1. hexagonal Ga₂ZnSiO₆ [#187]: PBEsol+D3(BJ) (remark: doubtful: it includes the strain energy of another functional's geometry) formation enthalpy -1.9 eV/atom
2. orthorhombic ZrHf₃O₈ [#47]: LAK (remark: doubtful: it includes the strain energy of another functional's geometry) formation enthalpy -3.8 eV/atom
3. In2BAs3 [I4/mmm]: TM (remark: doubtful: it includes the strain energy of another functional's geometry) formation enthalpy 0.4 eV/atom
4. orthorhombic PtPdCe₄N₄ [#65]: PET-OMat-S (machine-learned potential) formation enthalpy -1.3 eV/atom
5. monoclinic GePSe [#12]: r2SCAN+D3(BJ) formation enthalpy -0.1 eV/atom
6. rhombohedral SbGaO₃ [#160]: MS2 (remark: doubtful: it includes the strain energy of another functional's geometry) formation enthalpy -1.6 eV/atom
7. tetragonal MnWAs [#129]: GGA-PBEsol (remark: not the ground state) formation enthalpy 0.1 eV/atom
8. trigonal Fe₅Si [#164]: PET-OMat-S (machine-learned potential) formation enthalpy -0.2 eV/atom
9. Mg2HgCdSe4 [P3]: GGA-PBEsol formation enthalpy -0.8 eV/atom
10. tetragonal Bi₄Pt₄Ti₃ [#121]: PET-OMAD-S (machine-learned potential) formation enthalpy -0.5 eV/atom
11. tetragonal Ni₂K₂O₃ [#96]: PBE+U formation enthalpy -1.2 eV/atom
12. trigonal Mn₂BaO₈ [#164]: GGA-PBEsol (remark: doubtful: it includes the strain energy of another functional's geometry) formation enthalpy -1.6 eV/atom